DFT results

DFT (LDA) gives rhombohedral HgMgS6Zn4 (space group #160) a density of 4.669 g/cm³, a mean distance to the nearest neighbour of 2.322 Å, a lattice constant a of 3.830 Å, a lattice constant c of 57.02 Å and a mean distance from the Hg site to its 4 nearest neighbours of 2.483 Å.
DFT-PBE gives rock-salt lutetium monosulfide a density of 8.802 g/cm³, a mean distance to the nearest neighbour of 2.693 Å, a lattice constant a of 5.386 Å and a mean distance from the Lu site to its 6 nearest neighbours of 2.693 Å. In experiments on it, a = 5.35 Å (cubic).
PBE+D3(BJ) predicts that trigonal S2Se2SnTi (space group #156) has a density of 5.076 g/cm³, a mean distance to the nearest neighbour of 2.575 Å, a lattice constant a of 3.538 Å, a lattice constant c of 11.73 Å and a mean distance from the Ti site to its 6 nearest neighbours of 2.536 Å.
rev-vdW-DF2 gives CuGeSSe (space group Pm) a density of 5.313 g/cm³, a mean distance to the nearest neighbour of 2.392 Å, a lattice constant a of 3.883 Å, a lattice constant b of 3.783 Å, a lattice constant c of 10.52 Å and a β of the conventional cell of 90.99 °.
DFT-PBE gives hexagonal WSi2 (tungsten disilicide) (space group #191) a density of 9.409 g/cm³, a mean distance to the nearest neighbour of 2.536 Å, a lattice constant a of 4.343 Å, a lattice constant c of 2.593 Å and a shortest distance from W to another atom of 2.593 Å. In experiments on WSi2 (tetragonal, I4/mmm), the density is 9.87 g/cm³ (theoretical density).
DFT-PBEsol gives tetragonal CdS6Sr2Te (space group #87) a density of 4.172 g/cm³, a mean distance to the nearest neighbour of 2.617 Å, a lattice constant a of 6.624 Å, a lattice constant c of 11.02 Å and a mean distance from the Te site to its 6 nearest neighbours of 2.619 Å.
DFT-PBEsol predicts that cubic W (tungsten) (space group #225) has a density of 19.11 g/cm³, a mean distance to the nearest neighbour of 2.827 Å, a lattice constant a of 3.998 Å and a mean distance from the W site to its 12 nearest neighbours of 2.827 Å. Experimentally, W (cubic, Im-3m) has a density of 19.3 g/cm³. Experimentally, W (γ (fcc, A1), Fm-3m) has a = 4.13 Å (film, 298 K).
DFT-r2SCAN gives cubic RuSiV (space group #216) a density of 6.498 g/cm³, a mean distance to the nearest neighbour of 2.463 Å, a lattice constant a of 5.689 Å and a mean distance from the Ru site to its 8 nearest neighbours of 2.463 Å.
DFT-PBEsol predicts that hexagonal ordered Na0.5Li0.5Se (space group #194) has a density of 3.617 g/cm³, a mean distance to the nearest neighbour of 2.679 Å, a lattice constant a of 4.461 Å, a lattice constant c of 10.01 Å and a mean distance from the Se site to its first shell of neighbours of 2.495 Å.
DFT-PBE predicts that Sc6InSnC2 (space group Fm-3m) (+2% uniaxial strain along [110]) has a density of 4.631 g/cm³, a mean distance to the nearest neighbour of 2.458 Å, a shortest distance from Sc to its first shell of neighbours of 2.261 Å, a longest distance from Sc to its first shell of neighbours of 2.286 Å and a mean transverse strain of -0.351 %.
DFT-r2SCAN predicts that cubic TiTe2 (titanium ditelluride) (space group #205) has a density of 6.055 g/cm³, a mean distance to the nearest neighbour of 2.878 Å, a lattice constant a of 6.927 Å and a mean distance from the Ti site to its 6 nearest neighbours of 2.883 Å. As measured, TiTe2 (P-3m1) has a density of 6.28 g/cm³.
DFT-PBEsol gives trigonal AlBPSb (space group #156) a density of 4.485 g/cm³, a mean distance to the nearest neighbour of 2.168 Å, a lattice constant a of 3.157 Å, a lattice constant c of 8.173 Å and a mean distance from the B site to its 4 nearest neighbours of 2.028 Å.
rev-vdW-DF2 gives trigonal As2CSe5Si (space group #156) a density of 5.374 g/cm³, a mean distance to the nearest neighbour of 2.538 Å, a lattice constant a of 3.702 Å, a lattice constant c of 15.22 Å and a mean distance from the Si site to its 6 nearest neighbours of 2.633 Å.
PBE+D3(BJ) gives trigonal S8Se2Sn4Zr (space group #156) a density of 4.723 g/cm³, a mean distance to the nearest neighbour of 2.600 Å, a lattice constant a of 3.695 Å, a lattice constant c of 29.16 Å and a mean distance from the Zr site to its 6 nearest neighbours of 2.570 Å.
DFT-PBEsol gives trigonal Ga3N2Sb (space group #156) a density of 6.370 g/cm³, a mean distance to the nearest neighbour of 2.172 Å, a lattice constant a of 3.167 Å, a lattice constant c of 21.55 Å and a mean distance from the N site to its 4 nearest neighbours of 1.947 Å.
DFT-PBE predicts that PdCuIn (space group P3m1) has a density of 9.666 g/cm³, a mean distance to the nearest neighbour of 2.668 Å, a lattice constant a of 4.378 Å, a lattice constant c of 2.948 Å and a mean distance from the Pd site to its 11 nearest neighbours of 2.868 Å.
DFT-PBEsol gives cubic Al5Co3 (space group #229) a density of 5.306 g/cm³, a mean distance to the nearest neighbour of 2.511 Å, a lattice constant a of 5.800 Å and a mean distance from the Al site to its 8 nearest neighbours of 2.511 Å.
DFT-PBEsol gives orthorhombic Au2CuPd3Sn2 (space group #25) a density of 12.95 g/cm³, a mean distance to the nearest neighbour of 2.792 Å, a lattice constant a of 4.578 Å, a lattice constant b of 5.839 Å, a lattice constant c of 4.864 Å and a mean distance from the Au site to its 12 nearest neighbours of 2.846 Å.
DFT-PBE predicts that L12 Co3Nb has a density of 9.367 g/cm³, a mean distance to the nearest neighbour of 2.566 Å, a lattice constant a of 3.629 Å and a mean distance from the Co site to its 12 nearest neighbours of 2.566 Å.
DFT-PBEsol gives orthorhombic HNiS2 (space group #63) a density of 3.716 g/cm³, a mean distance to the nearest neighbour of 1.924 Å, a lattice constant a of 3.325 Å, a lattice constant b of 13.97 Å, a lattice constant c of 4.764 Å and a mean distance from the Ni site to its 6 nearest neighbours of 2.282 Å.
DFT-PBE gives tetragonal ZrSiO4 (zirconium silicate) (space group #119) a density of 4.340 g/cm³, a mean distance to the nearest neighbour of 1.845 Å, a lattice constant a of 3.753 Å, a lattice constant c of 9.958 Å and a mean distance from the Si site to its 6 nearest neighbours of 1.850 Å. Experiment gives ZrSiO4 (phase not stated) a density of 4.68 g/cm³.
DFT-PBEsol predicts that monoclinic BGa2InN4 (space group #6) has a density of 6.162 g/cm³, a mean distance to the nearest neighbour of 1.778 Å, a lattice constant a of 5.121 Å, a lattice constant b of 3.116 Å, a lattice constant c of 5.422 Å and a β of the conventional cell of 90.41 °.
rev-vdW-DF2 predicts that IrOS (space group P3m1) has a density of 9.241 g/cm³, a mean distance to the nearest neighbour of 2.196 Å, a lattice constant a of 3.329 Å, a lattice constant c of 4.499 Å and a mean distance from the Ir site to its 6 nearest neighbours of 2.218 Å.
PBE+D3(BJ) predicts that tetragonal KNbO6Sb2 (space group #99) has a density of 4.950 g/cm³, a mean distance to the nearest neighbour of 2.087 Å, a lattice constant a of 3.811 Å, a lattice constant c of 10.89 Å and a mean distance from the K site to its 4 nearest neighbours of 2.774 Å.
DFT-PBE gives HfGeN2 (space group P4/mmm) a density of 9.699 g/cm³, a mean distance to the nearest neighbour of 2.276 Å, a lattice constant a of 3.219 Å, a lattice constant c of 4.611 Å and a mean distance from the Ge site to its 6 nearest neighbours of 2.286 Å.
DFT-PBEsol gives orthorhombic NiRu2Si6 (space group #71) a density of 5.673 g/cm³, a mean distance to the nearest neighbour of 2.328 Å, a lattice constant a of 3.808 Å, a lattice constant b of 5.992 Å, a lattice constant c of 11.02 Å and a mean distance from the Ru site to its 8 nearest neighbours of 2.456 Å.
DFT-PBEsol gives tetragonal V2S5 (vanadium pentasulfide) (space group #139) a density of 2.198 g/cm³, a mean distance to the nearest neighbour of 2.179 Å, a lattice constant a of 6.054 Å, a lattice constant c of 10.81 Å and a mean distance from the S site to its 2 nearest neighbours of 2.198 Å. Experiment gives V2S5 (phase not stated) a density of 3 g/cm³ (specific gravity).
DFT-r2SCAN predicts that trigonal Pb3Si3Sn2 (space group #156) has a density of 6.806 g/cm³, a mean distance to the nearest neighbour of 2.746 Å, a lattice constant a of 3.766 Å, a lattice constant c of 18.74 Å and a mean distance from the Pb site to its 4 nearest neighbours of 3.332 Å.
rev-vdW-DF2 predicts that Ge2Sc2STe4 (space group R3m) has a density of 5.234 g/cm³, a mean distance to the nearest neighbour of 2.775 Å, a lattice constant a of 4.019 Å, a lattice constant c of 52.91 Å and a mean distance from the Sc site to its 6 nearest neighbours of 2.916 Å.
DFT-PBEsol gives HfP2S6 (space group Fdd2) a density of 2.937 g/cm³, a mean distance to the nearest neighbour of 2.088 Å, a lattice constant a of 7.892 Å, a lattice constant b of 11.48 Å, a lattice constant c of 21.60 Å and a mean distance from the Hf site to its 6 nearest neighbours of 2.538 Å.
DFT-PBEsol predicts that hexagonal N3RuTa2 (space group #174) has a density of 12.63 g/cm³, a mean distance to the nearest neighbour of 2.045 Å, a lattice constant a of 5.106 Å, a lattice constant c of 2.940 Å and a mean distance from the Ru site to its 6 nearest neighbours of 2.178 Å.
DFT-PBE predicts that CoCu (space group P-6m2) has a density of 8.864 g/cm³, a mean distance to the nearest neighbour of 2.492 Å, a lattice constant a of 2.492 Å, a lattice constant c of 4.266 Å and a mean distance from the Cu site to its 12 nearest neighbours of 2.532 Å.